Calculated properties

[DFT-PBEsol] hydroxylated α-cristobalite SiO2(101) (single silanols, 4.9 OH/nm²), band of the antisymmetric deformation of CH3 bonded to N (8 modes per cell) at the reacting site after the step O-Mo(NMe2)3* → O-MoH(NMe2)2* + MeN=CH2 (earlier: Mo(NMe2)4 binds at O-H and loses NMe2 as HNMe2), lateral cell size 1.6 nm² (remark: such values missed their lab check in r2SCAN+rVV10; the product may have lower forms): intensity-weighted harmonic frequency ΣI_iω_i/ΣI_i = 1398 cm^-1
[PBEsol on HSE06 geometries] wurtzite AlN (P63mc), Be on Al's site next to a vacancy of N, charge +1, spin 1/2, about Cs symmetry, nucleus: Al with 4 N at 1.88 to 1.91 Å, 3.0 Å from the atom with the most spin, mean of 2 alike (remark: the sign means little, as η is near 1): ²⁷Al quadrupolar coupling constant = -2.66 MHz
[HSE06 on r2SCAN geometries] amorphous phase of In-Ga-Zn-O with 3:2:1 cation stoichiometry, Ga atom (bonded to 5 O at 1.82 to 2.06 Å), defect-free quenched configuration #4 (remark: such values missed their lab check; a learned potential made the glass): C_Q (e²qQ/h) of ⁷¹Ga = -14.7 MHz
[binary-encounter-Bethe (BEB) theory on G0W0 levels//ωB97X-D3(BJ)] gaseous WCl5(OEt), name: pentachloro(ethoxo)tungsten (remark: not checked against measurements): total electron ionization cross section at 100 eV = 28.5 Å², total electron ionization cross section at 200 eV = 22.3 Å², total electron ionization cross section at 500 eV = 12.9 Å², total electron ionization cross section at 1000 eV = 7.78 Å²
[optB88-vdW//rev-vdW-DF2] reaction SiH3N(CH3)2* → N(CH3)2* + SiH3* on Si-terminated PtSi(011) (axes b < a < c) precovered with 3.8 PF3 per nm², simulation cell of 1.58 nm² in the surface plane (remark: the same calculation in rev-vdW-DF2 missed its lab check on clean surfaces' barriers; the barrier may be far too high, as the path may not begin at the reactant's lowest pose; counts from the reactant's rearranged layer; the top may be too high, as its layer is in a higher form than the reactant's): ΔΔE_TS (covered − clean, each vs. gas phase) = 0.60 eV
[DFT-HSE06] monoclinic HfO2 (P2_1/c), Cu-Al pair (Cu_i–Al_Hf), charge +3, spin 1/2, about C1 symmetry, nucleus: Hf with 7 O at 2.02 to 2.21 Å, 2.18 Å from the atom with the most spin (remark: the isotropic part lacks core polarization): ¹⁷⁷Hf principal hyperfine coupling constant (smallest in magnitude) = -15.2 MHz, intermediate-magnitude principal value of the ¹⁷⁷Hf hyperfine tensor = -16.5 MHz, ¹⁷⁷Hf HFC principal value Aii (greatest in magnitude) = -17.8 MHz
[r2SCAN with a full core hole] amorphous phase of In-Ga-Zn-O with 1:4:1 cation stoichiometry, O atom (neighbours Ga at 1.83 Å (which has 4 O), Ga at 1.83 Å (4 O), Zn at 1.90 Å (4 O)), pristine structure from quench run 1, 1 eV line broadening, absolute energy scale set by the measured peak of ZnO (remark: such values missed their lab check; a learned potential made the glass): leading-edge position of the O K-edge XAS at σ_abs = 0.25 Mb = 533.22 eV, center of gravity of the O K-edge absorption from 528 to 548 eV = 538.70 eV, energy position of peak 1 of 2 in the O K-edge X-ray absorption near-edge structure = 535.4 eV, O K-edge absorption peak energy (2nd of 2 peaks) = 537.7 eV
[r2SCAN + T-matrix and Boltzmann transport] cubic BAs (F-43m), interstitial Co, charge +1, 2 unpaired electrons, no free-carrier scattering, 1e20 defects/cm³ (remark: this method missed its lab check on dopants that give free carriers; leaves out scattering by the defect's spin or reorientation): defect contribution to the mean phonon scattering rate at 1.5 THz = 0.22 ns⁻¹, defect contribution to the mean phonon scattering rate at 2 THz = 0.83 ns⁻¹, defect contribution to the mean phonon scattering rate at 3 THz = 7.2 ns⁻¹, defect contribution to the mean phonon scattering rate at 4 THz = 72 ns⁻¹, defect contribution to the mean phonon scattering rate at 6 THz = 85 ns⁻¹, defect contribution to the mean phonon scattering rate at 8 THz = 45 ns⁻¹
[LAK on r2SCAN geometries] a-Ga-Zn-O (cation ratio Ga:Zn = 1:5), O atom (bonded to 5 Zn; 3.15 Å from the defect) at an O vacancy with one H 2.1 Å away (charge -1; as H on metal; the missing O was bonded to 1 Ga and 2 Zn; the metals nearest to the vacant site are Ga at 1.4 Å, Zn at 1.7 Å, Zn at 1.7 Å, Zn at 2.9 Å and Ga at 3.2 Å) (remark: such values missed their lab check; a learned potential made the glass; metals trap two of the electrons, and in HSE06 such forms are almost never as stable as charge +1): ¹⁷O QCC (C_Q) = -1.11 MHz
[harmonic transition-state theory on RPBE//rev-vdW-DF2] MoO2Br2* → MoO2Br* + Br* step on Mo3Si(110) with Si termination and 7.4 Br per nm² preadsorbed, simulation cell of 1.35 nm² in the surface plane (remark: only an estimate, as no saddle converged; may be too fast, as any rise to the separated fragments isn't counted): base-10 logarithm of the reaction probability per incident gas molecule at 300 °C, if not blocked by the layer = -41.1
[HSE06 on r2SCAN geometries] cubic BN (F-43m) doped with S on 3.12% of the N sites (2.7×10²¹ cm⁻³), periodic neutral impurities, r2SCAN lattice of the undoped host, spin-orbit coupling neglected (remark: this method missed its lab check): rigid-band conductivity effective mass of the pure host at the same free-electron density = 0.431 m_0, ħω_p (unscreened, undoped host in the RBA, equal electron density) = 2.92 eV
[optB86b-vdW on r2SCAN geometries] Al3Sc (Pm-3m), Be migration by the vacancy mechanism, on Al's site, paired with a vacancy of Al (remark: not checked against measurements): vacancy–solute binding energy, positive for attraction = -0.05 eV
[DFT-r2SCAN] beta-Ga2O3 (C2/m), H-Be pair (H_i–Be_Ga), charge 0, on the Ga site with 4 O at 1.84 to 1.87 Å, atom: Be with 4 O at 1.60 to 1.94 Å, part of the defect: ground-state partial charge on beryllium from Bader analysis = 1.74 e
[r2SCAN on r2SCAN+rVV10 geometries] borosilicate glass with four B to 15 Si (modelled as Si30B8O72), reaction Si-O + HCl → Si-Cl + H-O of one molecule with one Si-O bond, at one 1.62 Å bond picked for a low transition state, with the attacked Si bonded to 4 O, and the leaving O to 1 B and 1 Si at an angle of 136° to the bond (remark: the same calculation in r2SCAN+rVV10 missed its lab check on reaction energies; the glass is a bond-switching model): reaction energy relative to the gas-phase molecule and the pristine glass (negative = exothermic) = 0.30 eV
[LAK on r2SCAN geometries] a-Ga-Zn-O (cation ratio Ga:Zn = 2:1), Ga atom (bonded to 4 O; 3.71 Å from the defect) at an O vacancy (charge +2; the missing O was bonded to 3 Ga; nearest metals Ga at 2.0 Å, Ga at 2.5 Å, Ga at 3.1 Å, Ga at 3.5 Å and Ga at 3.5 Å) (remark: such values missed their lab check; a learned potential made the glass; the sign means little, as η is near 1): C_Q (e²qQ/h) of ⁷¹Ga = 10.5 MHz
[r2SCAN on HSE06 geometries] sinoite (Si2N2O), B-Al pair (BSi–AlSi), charge 0, spin 1, about C1 symmetry, nucleus: Al with 1 O at 1.70 Å and 3 N at 1.81 to 1.93 Å, part of the defect, 1.93 Å from the atom with the most spin (remark: the isotropic part lacks core polarization): ²⁷Al Fermi contact coupling A_iso = -13.2 MHz, axial part b of the aluminum-27 hyperfine interaction (A∥ = A_iso + 2b) = 0.26 MHz